Within r2SCAN, Ba2Ag3In (Cm) is found to have a d_NN(Ag–In) of 2.90 angstrom, a distance between nearest silver atoms of 2.94 angstrom and a d_NN(Ba–Ag) of 3.40 angstrom.

HfNiGa2 (I4mm) was studied in r2SCAN, where its plasma energy ħω_p equals 1.60 eV, its RMS Fermi velocity equals 2.05 ×10⁵ m/s, its ρ·λ equals 42.9 ×10⁻¹⁶ Ω m², its smallest intraband plasma frequency equals 1.58 eV, its plasma frequency along the direction where it is highest equals 1.63 eV and its product of resistivity and electron mean free path along the most favourable axis equals 41.0 ×10⁻¹⁶ Ω m².

Within r2SCAN, YAu6Zn6 (P6/mmm) is found to have an optical dielectric constant (real part, 633 nm) of -17 and an absorptive part ε_2 of the complex permittivity for 633 nm light of 21.

Within HSE06, VOI2Br (C2/m) is found to have a theoretical E_g of 0.0 eV.

K2SrHgCl6 (R3) was studied in r2SCAN+rVV10, where its potassium 3p occupation number per atom equals 6.0, its normalized first moment of the occupied K 3p projected density of states about the VBM equals -11.31 eV, its mercury 5d occupation number per atom equals 10, its normalized first moment of the occupied Hg 5d projected density of states about the VBM equals -4.79 eV, its chlorine 3p occupation number per atom equals 5.7 and its normalized first moment of the occupied Cl 3p projected density of states about the VBM equals -1.11 eV.

Within r2SCAN, Zr2FeZn (P4/mmm) is found to have a L* of 76, a colour parameter a* of 0.00, a b* (CIELAB color) of -1 and a chroma (C*_ab) of 1.

Fe3Al2Ge3 (P-1) was studied in r2SCAN, where its C45 equals -5.8 GPa, its C46 equals 8.5 GPa and its C56 equals -6.9 GPa.

Re2Co21B6 (Fm-3m) was studied in r2SCAN, where its main component V_zz of the EFG tensor at Re equals 0.00 ×10²¹ V/m², its main component V_zz of the EFG tensor at B equals 0.38 ×10²¹ V/m², its (V_xx − V_yy)/V_zz at the B site equals 0.00, its magnitude of C_Q(B) equals 0.371 MHz and its highest NQR transition frequency for B equals 0.185 MHz.